Calculated properties

crystal  space group  theory  result
AgMgPdF6  C2/c  r2SCAN  stiffness coefficient c11 91.1 GPa; stiffness coefficient c12 53.1 GPa; stiffness coefficient c13 35.7 GPa; stiffness coefficient c22 110 GPa; stiffness coefficient c23 43.9 GPa; stiffness coefficient c33 45.9 GPa
ZnCoSi2O6  C2/c  HSE06  calculated band-gap energy 4.58 eV
Gd₂Cr₂C₃  C2/m  r2SCAN  average QTAIM atomic volume of Gd 16.8 Å3; average QTAIM atomic volume of Cr 10.7 Å3; average QTAIM atomic volume of C 13.8 Å3
Y₃RhPt₂Al₂Sn  Amm2  r2SCAN  number of electrons in occupied 3p states per Al atom 2.2; occupied Al 3p band centre relative to E_F -2.80 eV; number of electrons in occupied 5s states per Sn atom 1.3; occupied Sn 5s band centre relative to E_F -7.87 eV; number of electrons in occupied 5p states per Sn atom 2.9; occupied Sn 5p band centre relative to E_F -2.97 eV
CuNiCo₄Se₈  F-43m  r2SCAN  mean atomic volume 17.3 Å^3/atom
Co₄Zn₅  I4/mmm  r2SCAN  imaginary part of the dielectric constant due to interband transitions at 0.5 eV 35; imaginary part of the dielectric constant due to interband transitions at 0.75 eV 24; imaginary part of the dielectric constant due to interband transitions at 1 eV 16; imaginary part of the dielectric constant due to interband transitions at 1.25 eV 20; imaginary part of the dielectric constant due to interband transitions at 1.5 eV 13; imaginary part of the dielectric constant due to interband transitions at 2 eV 14
LaBi2Cu2O4Se2  I4/mmm  r2SCAN+rVV10  number of electrons in occupied 6p states per Bi atom 1.5; occupied Bi 6p band centre relative to E_F -4.50 eV; number of electrons in occupied 3d states per Cu atom 9.7; occupied Cu 3d band centre relative to E_F -2.34 eV; number of electrons in occupied 2p states per O atom 4.9; occupied O 2p band centre relative to E_F -3.28 eV
Na₃Pu₂F₈  Cmmm  r2SCAN+U  partial DOS of Pu 6d states at E_F per eV and Pu atom 0.043; partial DOS of Pu 5f states at E_F per eV and Pu atom 2.58; partial DOS of F 2p states at E_F per eV and F atom 0.013
La₂Ni₄CuSn₃  P-4m2  r2SCAN  electronic density of states N(E_F) with SO coupling 0.68 per eV per atom
LaAg₃Au  P2₁/m  r2SCAN  partial DOS of La 5d states at E_F per eV and La atom 1.24; partial DOS of La 4f states at E_F per eV and La atom 0.13; partial DOS of Ag 4d states at E_F per eV and Ag atom 0.046; partial DOS of Au 5d states at E_F per eV and Au atom 0.061
Pr8CoGa3  P63mc  r2SCAN  shortest Pr–Co bond length 2.77 Å; shortest Pr–Ga bond length 3.07 Å
CsPa2Br8  P-1  r2SCAN+rVV10  volume magnetization μ_0M 0.080 T
Y₂AuIn  Fm-3m  r2SCAN  reflectivity (450 nm) 50 %; reflectivity (550 nm) 47 %; reflectivity (633 nm) 45 %; reflectivity (650 nm) 46 %
Sc₃CuIn₂  P4/mmm  r2SCAN  average QTAIM atomic volume of Sc 12.9 Å3; average QTAIM atomic volume of Cu 23.1 Å3; average QTAIM atomic volume of In 30.8 Å3
ZrMn₂CP  Cmcm  r2SCAN  largest sphere-integrated spin magnetic moment 2.02 Bohr magnetons; stabilization energy of the best altermagnetic state over the best competing magnetic state -49 meV per magnetic atom
Ca₆PtAs₂  P-62m  r2SCAN+rVV10  shortest Ca–As bond length 2.98 Å; shortest Ca–Pt bond length 2.98 Å
LaScCo₁₀  Pmmm  r2SCAN  distance between nearest cobalt atoms 2.36 Å; shortest Sc–Co bond length 2.56 Å; shortest La–Co bond length 3.00 Å
V9Mo2  C2/m  r2SCAN  shortest V–Mo bond length 2.52 Å; distance between nearest vanadium atoms 2.55 Å
Ca₃Ni₆SiB₂  R-3m  r2SCAN  stiffness coefficient c11 197 GPa; stiffness coefficient c12 67.9 GPa; stiffness coefficient c13 72.1 GPa; stiffness coefficient c33 225 GPa; stiffness coefficient c44 49.8 GPa; stiffness coefficient c14 2.6 GPa
Sr₂LaAgTe₄  P2/m  r2SCAN+rVV10 shifted to the HSE06 gap  static index of refraction (electronic only) 2.66; high-frequency dielectric constant ε_∞ 7.06; refractive index at a wavelength of 589 nm 3.03; long-wavelength refractive-index anisotropy 0.044; optical anisotropy Δn (589 nm) 0.107; photon energy at which the direct absorption coefficient reaches 1 μm⁻¹ 2.31 eV
CaBiGaB₂O₇  Cmm2  r2SCAN  energy separation between the two highest valence bands 0.11 eV
MgSn₂Sb₂  Cmc2₁  r2SCAN+rVV10  stiffness coefficient c11 73.3 GPa; stiffness coefficient c12 41.8 GPa; stiffness coefficient c13 23.9 GPa; stiffness coefficient c22 64.8 GPa; stiffness coefficient c23 28.0 GPa; stiffness coefficient c33 34.8 GPa
SrRuPdAs2  I-4m2  r2SCAN  number of electrons in occupied 4p states per As atom 3.8; occupied As 4p band centre relative to E_F -4.22 eV
Mg₄Rh₂Bi₅  P2/m  r2SCAN  formation energy from the elements -0.22 eV/atom